Calculated properties

Mo2CuAl5 [P4/mmm] by r2SCAN meta-GGA => reflectance at a wavelength of 450 nm 51 %, reflectance at a wavelength of 550 nm 49 %, reflectance at a wavelength of 633 nm 50 %, reflectance at a wavelength of 650 nm 50 %
vanadium(IV) selenide [R-3m] by r2SCAN+rVV10 => reflectance at a wavelength of 450 nm 30 %, reflectance at a wavelength of 550 nm 41 %, reflectance at a wavelength of 633 nm 49 %, reflectance at a wavelength of 650 nm 50 %
Ta5Sn2Si [I4/mcm] by r2SCAN meta-GGA => reflectance at a wavelength of 450 nm 48 %, reflectance at a wavelength of 550 nm 54 %, reflectance at a wavelength of 633 nm 54 %, reflectance at a wavelength of 650 nm 54 %
Zr3Cu4Si6 [I4/mmm] by r2SCAN meta-GGA => reflectance at a wavelength of 450 nm 48 %, reflectance at a wavelength of 550 nm 53 %, reflectance at a wavelength of 633 nm 57 %, reflectance at a wavelength of 650 nm 57 %
ScCu6O8Cl [Fm-3m] by r2SCAN meta-GGA => reflectance at a wavelength of 450 nm 26 %, reflectance at a wavelength of 550 nm 28 %, reflectance at a wavelength of 633 nm 27 %, reflectance at a wavelength of 650 nm 26 %
La3Ir3Sb4 [I-43d] by r2SCAN meta-GGA => reflectance at a wavelength of 450 nm 40 %, reflectance at a wavelength of 550 nm 42 %, reflectance at a wavelength of 633 nm 36 %, reflectance at a wavelength of 650 nm 38 %
Sn2AgRhBa [I-4m2] by r2SCAN meta-GGA => reflectance at a wavelength of 450 nm 42 %, reflectance at a wavelength of 550 nm 38 %, reflectance at a wavelength of 633 nm 39 %, reflectance at a wavelength of 650 nm 40 %
Al8AgY2 [P4/mmm] by r2SCAN meta-GGA => reflectance at a wavelength of 450 nm 65 %, reflectance at a wavelength of 550 nm 60 %, reflectance at a wavelength of 633 nm 54 %, reflectance at a wavelength of 650 nm 53 %
SnZn5Ca2 [Cmcm] by r2SCAN meta-GGA => reflectance at a wavelength of 450 nm 53 %, reflectance at a wavelength of 550 nm 59 %, reflectance at a wavelength of 633 nm 57 %, reflectance at a wavelength of 650 nm 58 %
Al3IrSc2 [R-3m] by r2SCAN meta-GGA => reflectance at a wavelength of 450 nm 41 %, reflectance at a wavelength of 550 nm 58 %, reflectance at a wavelength of 633 nm 56 %, reflectance at a wavelength of 650 nm 55 %
La3MgAl2 [P-3m1] by r2SCAN meta-GGA => reflectance at a wavelength of 450 nm 64 %, reflectance at a wavelength of 550 nm 60 %, reflectance at a wavelength of 633 nm 58 %, reflectance at a wavelength of 650 nm 58 %
CoMgB [P4/nmm] by r2SCAN meta-GGA => reflectance at a wavelength of 450 nm 47 %, reflectance at a wavelength of 550 nm 58 %, reflectance at a wavelength of 633 nm 57 %, reflectance at a wavelength of 650 nm 57 %
InCu4Sr2Ge3 [P-4m2] by r2SCAN meta-GGA => reflectance at a wavelength of 450 nm 31 %, reflectance at a wavelength of 550 nm 56 %, reflectance at a wavelength of 633 nm 63 %, reflectance at a wavelength of 650 nm 63 %
Cu4Pd4Ba3 [I-43m] by r2SCAN meta-GGA => reflectance at a wavelength of 450 nm 48 %, reflectance at a wavelength of 550 nm 51 %, reflectance at a wavelength of 633 nm 58 %, reflectance at a wavelength of 650 nm 58 %
MgIrZn4 [P6/mmm] by r2SCAN meta-GGA => reflectance at a wavelength of 450 nm 52 %, reflectance at a wavelength of 550 nm 57 %, reflectance at a wavelength of 633 nm 65 %, reflectance at a wavelength of 650 nm 65 %
RuFeCaGe2 [I-4m2] by r2SCAN meta-GGA => reflectance at a wavelength of 450 nm 44 %, reflectance at a wavelength of 550 nm 46 %, reflectance at a wavelength of 633 nm 48 %, reflectance at a wavelength of 650 nm 48 %
Ag2Zn3Ga2 [C2/m] by r2SCAN meta-GGA => reflectance at a wavelength of 450 nm 77 %, reflectance at a wavelength of 550 nm 80 %, reflectance at a wavelength of 633 nm 80 %, reflectance at a wavelength of 650 nm 80 %
ZnRh3Nb2 [P4/mmm] by r2SCAN meta-GGA => reflectance at a wavelength of 450 nm 56 %, reflectance at a wavelength of 550 nm 61 %, reflectance at a wavelength of 633 nm 61 %, reflectance at a wavelength of 650 nm 62 %
Mg2LaGeN [Cmcm] by r2SCAN meta-GGA => reflectance at a wavelength of 450 nm 42 %, reflectance at a wavelength of 550 nm 45 %, reflectance at a wavelength of 633 nm 44 %, reflectance at a wavelength of 650 nm 43 %
InHg2Se [C2/m] by r2SCAN+rVV10 => reflectance at a wavelength of 450 nm 46 %, reflectance at a wavelength of 550 nm 46 %, reflectance at a wavelength of 633 nm 47 %, reflectance at a wavelength of 650 nm 47 %
SnZr4N3 [P63/mmc] by r2SCAN meta-GGA => reflectance at a wavelength of 450 nm 56 %, reflectance at a wavelength of 550 nm 70 %, reflectance at a wavelength of 633 nm 64 %, reflectance at a wavelength of 650 nm 64 %
GaNiTi2 [P4/mmm] by r2SCAN meta-GGA => reflectance at a wavelength of 450 nm 52 %, reflectance at a wavelength of 550 nm 51 %, reflectance at a wavelength of 633 nm 50 %, reflectance at a wavelength of 650 nm 50 %
Rh2CaSrN2 [P-4m2] by r2SCAN meta-GGA => reflectance at a wavelength of 450 nm 45 %, reflectance at a wavelength of 550 nm 40 %, reflectance at a wavelength of 633 nm 49 %, reflectance at a wavelength of 650 nm 50 %
ScSrAs [P4/nmm] by r2SCAN+rVV10 => reflectance at a wavelength of 450 nm 29 %, reflectance at a wavelength of 550 nm 25 %, reflectance at a wavelength of 633 nm 19 %, reflectance at a wavelength of 650 nm 20 %